Calculated properties

An In atom (neighbours O at 2.06, 2.07, 2.17 and 2.21 Å; nearest metal In at 2.93 Å; 1.86 Å from the defect) with the most spin in its sphere at an O vacancy (charge +1; the missing O was bonded to 2 In and 1 Zn; nearest metals In at 1.9 Å, In at 1.9 Å, Zn at 2.9 Å, Zn at 3.4 Å and Ga at 3.6 Å) in amorphous InGaZnO4 (a-InGaZnO4) was studied in r2SCAN (remark: not checked against measurements; a learned potential made the glass; this method's Ga and In couplings were 30 to 70% too small in two measured radicals; the isotropic part lacks core polarization; this form is never the stable one in HSE06), where its ¹¹⁵In hyperfine tensor average (A_xx + A_yy + A_zz)/3 equals 2223 MHz, its weakest principal hyperfine coupling to the indium-115 nucleus equals 2136 MHz, its ¹¹⁵In hyperfine interaction along the principal axis of second-strongest coupling equals 2143 MHz and its principal value of A(¹¹⁵In) with the largest magnitude equals 2390 MHz. An In atom (neighbours O at 2.04, 2.12, 2.17, 2.21 and 2.25 Å; nearest metal In at 3.13 Å; 3.01 Å from the defect) at an O vacancy holding one H (charge 0; as H on metal; the missing O was bonded to 3 In and 1 Ga; nearest metals In at 2.2 Å, Ga at 2.5 Å, In at 2.7 Å, In at 2.9 Å and Zn at 3.4 Å) in In-Ga-Zn oxide (amorphous, 5:1:6 metal atomic ratio) was studied in HSE06 on r2SCAN geometries (remark: not checked against measurements; a learned potential made the glass; it may ionize in a larger cell; this method's Ga and In couplings were 30 to 70% too small in two measured radicals; the isotropic part lacks core polarization; this form is never the stable one in HSE06), where its ¹¹⁵In hyperfine tensor average (A_xx + A_yy + A_zz)/3 equals 84.0 MHz, its weakest principal hyperfine coupling to the indium-115 nucleus equals 81.0 MHz, its ¹¹⁵In hyperfine interaction along the principal axis of second-strongest coupling equals 81.0 MHz and its principal value of A(¹¹⁵In) with the largest magnitude equals 91.0 MHz. An In atom (neighbours O at 2.08, 2.13, 2.16, 2.19 and 2.19 Å; nearest metal Zn at 3.12 Å; 4.81 Å from the defect) at an O vacancy (charge +1; the missing O was bonded to 1 In and 2 Ga; nearest metals Ga at 1.8 Å, In at 2.0 Å, Ga at 2.2 Å, Zn at 3.4 Å and In at 3.6 Å) in In-Ga-Zn oxide (amorphous, 2:1:1 metal atomic ratio) was studied in r2SCAN (remark: not checked against measurements; a learned potential made the glass; this method's Ga and In couplings were 30 to 70% too small in two measured radicals; the isotropic part lacks core polarization; this form is never the stable one in HSE06), where its ¹¹⁵In hyperfine tensor average (A_xx + A_yy + A_zz)/3 equals 120 MHz, its weakest principal hyperfine coupling to the indium-115 nucleus equals 117 MHz, its ¹¹⁵In hyperfine interaction along the principal axis of second-strongest coupling equals 118 MHz and its principal value of A(¹¹⁵In) with the largest magnitude equals 126 MHz. An In atom (neighbours O at 2.14, 2.14, 2.21 and 2.27 Å; nearest metal In at 3.40 Å; 2.09 Å from the defect) with the most spin in its sphere at an O vacancy holding two H (charge +1; as H2; the missing O was bonded to 2 In and 2 Zn; nearest metals In at 2.1 Å, Zn at 2.3 Å, In at 2.6 Å, Zn at 3.0 Å and Ga at 3.4 Å) in In-Ga-Zn oxide (amorphous, 1:1:2 metal atomic ratio) was studied in LAK on r2SCAN geometries (remark: not checked against measurements; a learned potential made the glass; it may ionize in a larger cell; the isotropic part lacks core polarization; this form is never the stable one in HSE06), where its ¹¹⁵In hyperfine tensor average (A_xx + A_yy + A_zz)/3 equals 5650 MHz, its weakest principal hyperfine coupling to the indium-115 nucleus equals 5558 MHz, its ¹¹⁵In hyperfine interaction along the principal axis of second-strongest coupling equals 5563 MHz and its principal value of A(¹¹⁵In) with the largest magnitude equals 5828 MHz. An In atom (neighbours O at 2.12, 2.14, 2.14, 2.14 and 2.18 Å; nearest metal Zn at 3.18 Å; 4.81 Å from the defect) at an O vacancy holding one H (charge 0; as H on metal; the missing O was bonded to 2 In and 1 Zn; nearest metals In at 2.0 Å, In at 2.0 Å, Zn at 3.0 Å, Zn at 3.3 Å and In at 3.7 Å) in amorphous indium zinc oxide with an atomic In:Zn ratio of 2:1 was studied in r2SCAN (remark: not checked against measurements; a learned potential made the glass; it may ionize in a larger cell; this method's Ga and In couplings were 30 to 70% too small in two measured radicals; the isotropic part lacks core polarization; this form is never the stable one in HSE06), where its ¹¹⁵In hyperfine tensor average (A_xx + A_yy + A_zz)/3 equals 67.1 MHz, its weakest principal hyperfine coupling to the indium-115 nucleus equals 66.4 MHz, its ¹¹⁵In hyperfine interaction along the principal axis of second-strongest coupling equals 66.7 MHz and its principal value of A(¹¹⁵In) with the largest magnitude equals 68.2 MHz. The metal with the most spin at an O vacancy (charge +1) in amorphous In-Ga-Zn oxide (In:Ga:Zn = 3:1:2) was studied in r2SCAN (remark: not checked against measurements; a learned potential made the glass; this method's Ga and In couplings were 30 to 70% too small in two measured radicals; the isotropic part lacks core polarization; such forms are almost never the stable ones; most sites may ionize in a larger cell), where its isotropic ¹¹⁵In hyperfine coupling (mean over 10 sites where that is In) equals 3156 MHz, its lowest ¹¹⁵In Fermi contact hyperfine coupling over 10 sites where the metal in question is In equals 1593 MHz, its maximum isotropic ¹¹⁵In hyperfine coupling constant among 10 sites where that atom is In equals 5166 MHz and its scatter (1σ) of the isotropic ¹¹⁵In hyperfine coupling (over 10 sites where that is In) equals 1199 MHz. An In atom (neighbours O at 2.06, 2.11, 2.15, 2.20, 2.23 and 2.43 Å; nearest metal In at 3.30 Å; 4.75 Å from the defect) at an O vacancy (charge +1; the missing O was bonded to 2 In and 1 Ga; nearest metals Ga at 1.7 Å, In at 1.9 Å, In at 2.7 Å, Ga at 3.1 Å and Ga at 3.3 Å) in amorphous indium gallium oxide with an atomic In:Ga ratio of 1:1 was studied in HSE06 on r2SCAN geometries (remark: not checked against measurements; a learned potential made the glass; this method's Ga and In couplings were 30 to 70% too small in two measured radicals; the isotropic part lacks core polarization; this form is never the stable one in HSE06), where its ¹¹⁵In hyperfine tensor average (A_xx + A_yy + A_zz)/3 equals 37.9 MHz, its weakest principal hyperfine coupling to the indium-115 nucleus equals 36.8 MHz, its ¹¹⁵In hyperfine interaction along the principal axis of second-strongest coupling equals 36.9 MHz and its principal value of A(¹¹⁵In) with the largest magnitude equals 39.8 MHz. Within r2SCAN, an In atom (neighbours O at 2.08, 2.11, 2.14, 2.15 and 2.23 Å; nearest metal Ga at 3.08 Å; 2.6 Å from the defect) at an O vacancy (charge +1; the missing O was bonded to 3 In and 1 Ga; nearest metals Ga at 1.9 Å, In at 2.3 Å, In at 2.6 Å, In at 2.6 Å and Ga at 3.2 Å) in In-Ga-Zn oxide (amorphous, 1:4:1 metal atomic ratio) (remark: not checked against measurements; a learned potential made the glass; this method's Ga and In couplings were 30 to 70% too small in two measured radicals; the isotropic part lacks core polarization; this form is never the stable one in HSE06) is found to have a ¹¹⁵In hyperfine tensor average (A_xx + A_yy + A_zz)/3 of 205 MHz, a weakest principal hyperfine coupling to the indium-115 nucleus of 203 MHz, a ¹¹⁵In hyperfine interaction along the principal axis of second-strongest coupling of 205 MHz and a principal value of A(¹¹⁵In) with the largest magnitude of 208 MHz. Within LAK on r2SCAN geometries, an In atom (neighbours O at 2.12, 2.21, 2.22, 2.23, 2.29 and 2.31 Å; nearest metal Zn at 3.06 Å; 3.09 Å from the defect) at interstitial H (charge 0; as H on metal; nearest metals Zn at 1.7 Å, In at 2.0 Å, Zn at 2.8 Å, Zn at 2.9 Å and Zn at 3.0 Å) in In-Ga-Zn oxide (amorphous, 2:1:3 metal atomic ratio) (remark: a learned potential made the glass; the structure isn't a minimum in HSE06; the isotropic part lacks core polarization; this form is never the stable one in HSE06) is found to have a ¹¹⁵In hyperfine tensor average (A_xx + A_yy + A_zz)/3 of -41.5 MHz, a weakest principal hyperfine coupling to the indium-115 nucleus of -40.4 MHz, a ¹¹⁵In hyperfine interaction along the principal axis of second-strongest coupling of -41.0 MHz and a principal value of A(¹¹⁵In) with the largest magnitude of -43.2 MHz. Within LAK on r2SCAN geometries, an In atom (neighbours O at 2.15, 2.15, 2.19, 2.23, 2.25 and 2.27 Å; nearest metal Zn at 3.03 Å; 4.32 Å from the defect) at an O vacancy (charge +1; the missing O was bonded to 1 In, 1 Ga and 1 Zn; nearest metals In at 1.5 Å, Zn at 2.1 Å, Zn at 2.8 Å, Ga at 3.2 Å and Ga at 3.4 Å) in In-Ga-Zn oxide (amorphous, 4:2:3 metal atomic ratio) (remark: not checked against measurements; a learned potential made the glass; the isotropic part lacks core polarization; this form is never the stable one in HSE06) is found to have a ¹¹⁵In hyperfine tensor average (A_xx + A_yy + A_zz)/3 of 51.1 MHz, a weakest principal hyperfine coupling to the indium-115 nucleus of 50.1 MHz, a ¹¹⁵In hyperfine interaction along the principal axis of second-strongest coupling of 51.0 MHz and a principal value of A(¹¹⁵In) with the largest magnitude of 52.1 MHz. An In atom (neighbours O at 2.08, 2.11, 2.16, 2.17 and 2.30 Å; nearest metal In at 3.33 Å; 2.34 Å from the defect) at an O vacancy (charge +1; the missing O was bonded to 3 In; nearest metals In at 2.1 Å, In at 2.3 Å, In at 2.4 Å, In at 2.8 Å and Ga at 3.7 Å) in amorphous indium gallium oxide with an atomic In:Ga ratio of 3:1 was studied in HSE06 on r2SCAN geometries (remark: not checked against measurements; a learned potential made the glass; it may ionize in a larger cell; this method's Ga and In couplings were 30 to 70% too small in two measured radicals; the isotropic part lacks core polarization; this form is never the stable one in HSE06), where its ¹¹⁵In hyperfine tensor average (A_xx + A_yy + A_zz)/3 equals 660 MHz, its weakest principal hyperfine coupling to the indium-115 nucleus equals 634 MHz, its ¹¹⁵In hyperfine interaction along the principal axis of second-strongest coupling equals 638 MHz and its principal value of A(¹¹⁵In) with the largest magnitude equals 708 MHz. Within HSE06 on r2SCAN geometries, an In atom (neighbours O at 2.09, 2.16 and 2.17 Å; nearest metal Zn at 3.15 Å; 2.15 Å from the defect) with the most spin in its sphere at an O vacancy holding one H (charge 0; as H on metal; the missing O was bonded to 2 Ga and 1 Zn; nearest metals Zn at 2.1 Å, In at 2.1 Å, In at 2.5 Å, Ga at 3.2 Å and Ga at 3.6 Å) in amorphous In-Ga-Zn oxide (In:Ga:Zn = 2:3:1) (remark: not checked against measurements; a learned potential made the glass; this method's Ga and In couplings were 30 to 70% too small in two measured radicals; the isotropic part lacks core polarization; this form is never the stable one in HSE06) is found to have a ¹¹⁵In hyperfine tensor average (A_xx + A_yy + A_zz)/3 of 6098 MHz, a weakest principal hyperfine coupling to the indium-115 nucleus of 6008 MHz, a ¹¹⁵In hyperfine interaction along the principal axis of second-strongest coupling of 6018 MHz and a principal value of A(¹¹⁵In) with the largest magnitude of 6268 MHz.